- gas-phase ligand exchange NiCp2 + Al(CH3)3 → Ni(CH3)Cp + Al(CH3)2Cp: PW6B95-D3(BJ)//ωB97X-D3(BJ) (remark: not checked against measurements; one step's saddle wasn't found in DFT) transition-state enthalpy at 298 K (relative to the separated reactants, triplet path, step 1 of 2) 24.1 kJ/mol
- homogeneous gas reaction MoOCl₄ + BH₃ → MoH(BH₂O)Cl₄ (addition route): r2SCAN-D4//ωB97X-D3(BJ) (remark: not checked against measurements; one step's saddle wasn't found in DFT) transition-state enthalpy at 298 K (relative to the separated reactants, singlet path, step 1 of 2) -5.1 kJ/mol
- gas-phase oxidative addition of H₂ to Ru(C₆H₆) to form RuH₂(C₆H₆): PW6B95-D3(BJ)//ωB97X-D3(BJ) (ωB97X-V for some structures) (remark: the same calculation in ωB97M-V missed its lab check on activation energies; DFT didn't confirm the whole path) transition-state enthalpy at 298 K (relative to the separated reactants, triplet path, step 2 of 2) -43.8 kJ/mol
- the gas-phase ligand exchange BF3 + BCl3 → BClF2 + BCl2F: PW6B95-D3(BJ)//ωB97X-D3(BJ) (remark: not checked against measurements) transition-state enthalpy at 298 K (relative to the separated reactants, singlet path, step 1 of 2) 59.9 kJ/mol
- gas-phase ligand exchange Ru(Me-amd)2(CO)2 + BH3 → RuH(Me-amd)(CO)2 + BH2N(C(CH3)(NCH3))(CH3), Me-amd: N,N'-dimethylacetamidinate: r2SCAN-D4//ωB97X-D3(BJ) (remark: not checked against measurements) transition-state enthalpy at 298 K (relative to the separated reactants, singlet path, step 1 of 2) -88.9 kJ/mol
- ligand redistribution BCl₃(g) + AlI₃(g) → BCl₂I(g) + AlClI₂(g): PW6B95-D3(BJ)//ωB97X-D3(BJ) (remark: not checked against measurements) transition-state enthalpy at 298 K (relative to the separated reactants, singlet path, step 2 of 2) -8.7 kJ/mol
- gas-phase ligand exchange Ru(Me-amd)2(CO)2 + Si2H6 → RuH(Me-amd)(CO)2 + CH3NC(CH3)N(CH3)SiH2SiH3, Me-amd: N,N'-dimethylacetamidinate: ωB97M-V//ωB97X-D3(BJ) (remark: not checked against measurements) transition-state enthalpy at 298 K (relative to the separated reactants, singlet path, step 1 of 2) 57.2 kJ/mol
- the gas-phase oxidative addition Ir(CH2CHCH2)(CO)2 + H2 → IrH2(CH2CHCH2)(CO)2: r2SCAN-D4//ωB97X-D3(BJ) (remark: the same calculation in ωB97M-V missed its lab check on activation energies; DFT didn't confirm the whole path) transition-state enthalpy at 298 K (relative to the separated reactants, singlet path, step 1 of 2) 17.1 kJ/mol
- ligand redistribution TiBr₄(g) + BCl₃(g) → TiBr₃Cl(g) + BBrCl₂(g): ωB97M-V//ωB97X-D3(BJ) (remark: not checked against measurements) transition-state enthalpy at 298 K (relative to the separated reactants, singlet path, step 1 of 2) 37.8 kJ/mol
- gas-phase oxidative addition Rh(MeCp) + SiH2Cl2 → Rh(SiH2Cl)(MeCp)Cl: PW6B95-D3(BJ)//ωB97X-D3(BJ) (remark: the same calculation in ωB97M-V missed its lab check on activation energies) transition-state enthalpy at 298 K (relative to the separated reactants, singlet path, step 2 of 2) -133.7 kJ/mol
- the gas-phase ligand exchange MoF6 + AlCl3 → MoClF5 + AlCl2F: ωB97M-V//ωB97X-D3(BJ) (ωB97X-V for some structures) (remark: not checked against measurements) transition-state enthalpy at 298 K (relative to the separated reactants, singlet path, step 1 of 2) -25.1 kJ/mol
- bimolecular gas-phase abstraction step CH₃ + HfI₄ → CH₃I + HfI₃: r2SCAN-D4//ωB97X-D3(BJ) (remark: the same calculation in ωB97M-V missed its lab check on activation energies; the saddle lies below the separated products; part of the path wasn't followed, so the barrier may be higher; strong spin-orbit coupling is left out) transition-state enthalpy at 298 K (relative to the separated reactants, doublet path) 50.3 kJ/mol
- silyl-transfer reaction PtCl₂(CO)₂ + SiH₂Cl₂ → Pt(SiHCl₂)Cl(CO)₂ + HCl in the gas phase: CCSD(T)//ωB97X-D3(BJ) (remark: not checked against measurements; a lower saddle may exist; its basis overbinds saddles with such heavy atoms, so the barrier is probably too low) transition-state enthalpy at 298 K (relative to the separated reactants, singlet path, step 1 of 2) 116.4 kJ/mol
- gas-phase reaction MoO2Br2 + Si(OSiH3)3 → MoO2Br + SiBr(OSiH3)3, second reactant: a molecular model of an E′ centre, which is a threefold Si with an unpaired electron; surface modeled: silica: PW6B95-D3(BJ)//ωB97X-D3(BJ) (remark: not checked against measurements; part of the path wasn't followed, so the barrier may be higher) transition-state enthalpy at 298 K (relative to the separated reactants, doublet path) -31.7 kJ/mol
- gas-phase oxidative addition of H₂ to RhCl₃ to form RhH₂Cl₃: PW6B95-D3(BJ)//ωB97X-D3(BJ) (remark: the same calculation in ωB97M-V missed its lab check on activation energies; a ground state's spin is unsure; one step's saddle wasn't found in DFT; a far lower saddle may exist) transition-state enthalpy at 298 K (relative to the separated reactants, singlet path, step 2 of 2) 12.2 kJ/mol
- silyl-transfer reaction RhCl(PF₃)₂ + Si₂H₆ → Rh(SiH₃)(PF₃)₂ + SiH₃Cl in the gas phase: PBE0-D3(BJ)//ωB97X-D3(BJ) (remark: not checked against measurements; a far lower saddle may exist) transition-state enthalpy at 298 K (relative to the separated reactants, singlet path, step 2 of 2) -91.6 kJ/mol